moncheite (PtTe₂), (11-20) surface, 4.1 Å thick by SevenNet-l3i5 (machine-learned potential) => surface energy per unit area 0.48 J m-2
ordered GaP₀.₄As₀.₆(100) surface (space group Imm2), 5.9 Å thick by PBEsol+D3 (remark: doubtful: it includes the strain energy of another functional's geometry) => surface energy per unit area 0.98 J m-2
ordered WGe₀.₅Si₁.₅(010) surface (space group Cmmm), 11.9 Å thick by SevenNet-0 (machine-learned potential) => surface energy per unit area 0.79 J m-2
L12 AuCu₃(111) surface, 4.3 Å thick by PBE (remark: doubtful: it includes the strain energy of another functional's geometry) => surface energy per unit area 1.04 J m-2
TiPtSiGe(100) surface (space group Pmn2₁), 7.3 Å thick by LDA (remark: doubtful: it includes the strain energy of another functional's geometry) => surface energy per unit area 1.82 J m-2
ordered InP₀.₅As₀.₅(110) surface (space group I-42d), 4.3 Å thick by PET-OMat-S+D3(BJ) (machine-learned potential) => surface energy per unit area 0.62 J m-2
CuGaSSe(11-20) surface (space group P3m1), 3.9 Å thick by PET-OMat-S (machine-learned potential) => surface energy per unit area 0.14 J m-2
GeSb₂Se₂Te₂(10-11) surface (space group R-3m), 7.1 Å thick by LDA => surface energy per unit area 0.40 J m-2
CsCl-type RuTi(110) surface, 8.7 Å thick by r2SCAN (remark: doubtful: it includes the strain energy of another functional's geometry) => surface energy per unit area 2.79 J m-2
HgGeNAs(11-20) surface (space group P3m1), 5.8 Å thick by PBE => surface energy per unit area 0.34 J m-2
NiH(001) surface (space group Fm-3m), 11.2 Å thick by PBEsol (remark: doubtful: it includes the strain energy of another functional's geometry) => surface energy per unit area 1.63 J m-2
BaCuTeF(100) surface (space group P4/nmm), 4.3 Å thick by LDA => surface energy per unit area 0.52 J m-2